Simulation summary

We ran HISS on a Si dangling bond (backed by two Ge and one Si) near the interface of HfO2/SiO2 on Si0.75Ge0.25(001) strained to Si (0.6 Å into the Si0.75Ge0.25 from interface 4, the lower (001) face of Si0.75Ge0.25 against SiO2, total charge -1, reaction: Si-H + H in a bond of the channel → bare Si + H2) (remark: one path at one site in one model; the bonds that change differ from those named; the same calculation in HSE06 missed its lab check) and found that its Ea,fwd is 1.29 eV, its reverse activation energy is 0.47 eV and its ΔE = E_final − E_initial is 0.81 eV.
When CH3NC(CH3)NCH(ads) → CH2NC(CH3)NCH(ads) + H(ads) on CoAl(110) with mixed Al/Co termination is calculated with harmonic transition-state theory on rev-vdW-DF2 (remark: this method missed its lab check on barriers), the log10 of the forward rate coefficient in s⁻¹ at 200 °C is 5.8, the log10 of the forward rate coefficient in s⁻¹ at 300 °C is 6.9, the log10 of the forward rate coefficient in s⁻¹ at 400 °C is 7.7 and the log10 of the reverse reaction rate per site in s⁻¹ at unit coverages and 300 °C is 4.8.
When non-defect O atom near the interface of a-In3GaZn2O8 with an a-Al2O3 overlayer (1.4 Å into the amorphous Al2O3 from interface 2, total charge +1, reaction: O-H → H on another O, sought towards the channel's middle) is calculated with r²SCAN (remark: one path at one site in one model; may include a change elsewhere in the stack; only H's modes are counted, with one too many at the saddle; not checked against measurements), the vibrational zero-point term in the forward activation barrier for ¹H is -0.091 eV, the ZPE correction to the forward barrier (D) is -0.064 eV, the ZPE(transition state) − ZPE(final state) for hydrogen is -0.080 eV, the zero-point vibrational energy correction to the reverse activation barrier, deuterium isotope is -0.056 eV, the ZPE correction to ΔE_rxn with ordinary hydrogen (protium) is -0.011 eV and the ZPE correction to the reaction energy (D) is -0.008 eV.
When an isolated neutral Ni–Rh atom pair (lowest electronic state found, relative to the separate atoms) is calculated with scalar-relativistic r2SCAN (remark: not checked against measurements), the pair potential V(r) at r = 0.7 Å is 558.5 eV, the pair potential V(r) at r = 0.8 Å is 319.7 eV, the pair potential V(r) at r = 0.9 Å is 190.6 eV, the pair potential V(r) at r = 1 Å is 115.9 eV, the pair potential V(r) at r = 1.1 Å is 70.48 eV and the pair potential V(r) at r = 1.2 Å is 42.39 eV.
When the reaction Hf-N + H2O → Hf-OH + H-N of one molecule with one Hf-N bond in amorphous Hf2Si2O5N2 network (at one 2.12 Å bond picked as typical, with the attacked Hf bonded to 3 O and 2 N, and the leaving N to 1 Si and 2 Hf at angles of 99° and 135° to the bond) is calculated with r2SCAN+rVV10 (remark: a learned potential made the glass), the zero-point vibrational energy correction for the pre-reactive complex with respect to the separated molecule and glass is 0.14 eV.
When a nitrogen-on-oxygen substitution complexed with an aluminum vacancy in α-Al2O3 in R-3c, #167 (charge -1, spin 1/2, about C1 symmetry, nucleus: Al with 5 O at 1.76 to 2.10 Å and 1 N at 2.01 Å, 2.01 Å from the atom with the most spin) is calculated with DD-PBE0 on HSE06 geometries, the ²⁷Al quadrupolar coupling constant is 5.88 MHz and the spin density integrated over the atom's Voronoi cell is -0.005 electrons.
When the Σ33 (714)[11-2] symmetric tilt grain boundary in bcc Mo is calculated with PBEsol + Landauer transport (remark: the same calculation in r2SCAN missed its lab check), the RA is 0.778 fΩ m², the mean electron reflectance is 49.1 % and the Landauer conductance per unit area is 0.6319 ×10¹⁵ S/m².
We ran optB88-vdW//r2SCAN+rVV10 on the reaction O-H* + Ru(EtCp)2 → O-Ru(EtCp)* + EtCpH (Ru(EtCp)2 = bis(ethylcyclopentadienyl)ruthenium) at a full inhibitor layer of bis(dimethylamino)dimethylsilane (bound by SiMe2(NMe2)2 + H* → SiC4H12N* + C2H7N; 2.1 per nm²) on amorphous SiO2 with 4.1 OH per 100 Å² of surface (1.45 nm² cell) (remark: not checked against measurements; one patch of a glass that a learned potential made; the slab has a lower form) and found that its apparent barrier (transition state vs. separated reactants) is 1.93 eV, its ΔE‡ (from the adsorbed state) is 3.03 eV, its ΔE_rxn (separated reactants → adsorbed products) is 1.24 eV and its reaction energy including product desorption, relative to the separated reactants is 1.96 eV.
When SiHCl3* -> SiHCl2* + Cl* on PtSi(011) with Si termination, in the b < a < c setting is calculated with harmonic transition-state theory on rev-vdW-DF2 (remark: this method missed its lab check on barriers; the saddle is mainly another motion than the bond's breaking), the log10 of the forward rate coefficient in s⁻¹ at 200 °C is 7.3, the log10 of the forward rate coefficient in s⁻¹ at 300 °C is 8.2, the log10 of the forward rate coefficient in s⁻¹ at 400 °C is 8.8, the log10 of the reverse reaction rate per site in s⁻¹ at unit coverages and 300 °C is -3.6 and the log10 of the probability of reaction per surface impingement from the gas at 300 °C is -4.8.
When gaseous MoI5 (name: molybdenum pentaiodide) is calculated with r2SCAN-D4//ωB97X-D3(BJ) (remark: not checked against measurements; probably a little low, as the bonds to iodine come out too short), the EA (vertical) is 3.20 eV and the VDE of the anion is 3.65 eV.
We ran CCSD(T)//ωB97X-D3(BJ) on the gas-phase dissociation GaH(OMe) → Ga(OMe) + H (remark: not checked against measurements) and found that its bond dissociation energy at 0 K is 1.02 eV.
We ran r2SCAN ΔSCF on r2SCAN+rVV10 geometries on a Si atom (in SiH3; bonded to 3 H, and to O of the surface) of reacted trisilylamine (split into SiH3 (on O) and H6NSi2 (on Zr)) on bare monoclinic ZrO2(-111) (coverage 0.75 per nm²) (remark: its lab check passed, but had no case like this; other products may be lower) and found that its Si 2p3/2 core-electron binding energy (CEBE) from the adsorbate-free substrate's vacuum level on a scale anchored to one measured line is 106.44 eV.